Computed values

Compound	Space group	Theory	Result
Ir2ZrIn	No. 139	DFT-r2SCAN	resistivity × MFP, worst axis 74.7 ×10⁻¹⁶ Ω m²
Ba3Ga2SnGe	No. 44	DFT-r2SCAN	resistivity × MFP, worst axis 325 ×10⁻¹⁶ Ω m²
CaCu2GaSi	No. 44	DFT-r2SCAN	resistivity × MFP, worst axis 14.2 ×10⁻¹⁶ Ω m²
LaZn2Sn2	No. 139	DFT-r2SCAN	resistivity × MFP, worst axis 149 ×10⁻¹⁶ Ω m²
Pd3PtBi2	Immm	DFT-r2SCAN	resistivity × MFP, worst axis 18.8 ×10⁻¹⁶ Ω m²
EuRuGa	No. 129	DFT-r2SCAN	resistivity × MFP, worst axis 20.5 ×10⁻¹⁶ Ω m²; spin polarization of the current -28 %
ScCo2Al	No. 51	DFT-r2SCAN	resistivity × MFP, worst axis 28.2 ×10⁻¹⁶ Ω m²; spin polarization of the current 38 %
PtCuAu	No. 107	DFT-r2SCAN	resistivity × MFP, worst axis 10.8 ×10⁻¹⁶ Ω m²
Sr2Au4Sn3Bi	No. 115	DFT-r2SCAN	resistivity × MFP, worst axis 28.2 ×10⁻¹⁶ Ω m²
Co2VSe4	No. 12	DFT-r2SCAN	resistivity × MFP, worst axis 64.9 ×10⁻¹⁶ Ω m²; spin polarization of the current 99 %
Y2ZnSi3	Imm2	DFT-r2SCAN	resistivity × MFP, worst axis 44.8 ×10⁻¹⁶ Ω m²
NiRuIr	No. 40	DFT-r2SCAN	resistivity × MFP, worst axis 10.3 ×10⁻¹⁶ Ω m²
NbVSnC	P-3m1	DFT-r2SCAN	resistivity × MFP, worst axis 37.9 ×10⁻¹⁶ Ω m²
LaYAu2Si2	P-3m1	DFT-r2SCAN	resistivity × MFP, worst axis 59.3 ×10⁻¹⁶ Ω m²
Ba5GaI5	No. 12	r2SCAN+rVV10	resistivity × MFP, worst axis 351 ×10⁻¹⁶ Ω m²
SrNi2Sn2	C2/m	DFT-r2SCAN	resistivity × MFP, worst axis 17.6 ×10⁻¹⁶ Ω m²
Fe4Pd15Ag	No. 123	DFT-r2SCAN	resistivity × MFP, worst axis 15.0 ×10⁻¹⁶ Ω m²; spin polarization of the current 60 %
Fe5Ni4Cu	No. 2	DFT-r2SCAN	resistivity × MFP, worst axis 11.7 ×10⁻¹⁶ Ω m²; spin polarization of the current 86 %
Ca3La3Ge4	No. 38	DFT-r2SCAN	resistivity × MFP, worst axis 141 ×10⁻¹⁶ Ω m²
Ti4TaCo	Cmmm	DFT-r2SCAN	resistivity × MFP, worst axis 16.0 ×10⁻¹⁶ Ω m²; spin polarization of the current -12 %
CaLa3Mg4	No. 47	DFT-r2SCAN	resistivity × MFP, worst axis 34.4 ×10⁻¹⁶ Ω m²
Eu3InP3	No. 62	r2SCAN+rVV10	resistivity × MFP, worst axis 386 ×10⁻¹⁶ Ω m²; spin polarization of the current 47 %
ZrAuInGa	No. 47	DFT-r2SCAN	resistivity × MFP, worst axis 25.4 ×10⁻¹⁶ Ω m²
Ca2PdIn	R3m	r2SCAN+rVV10	resistivity × MFP, worst axis 38.1 ×10⁻¹⁶ Ω m²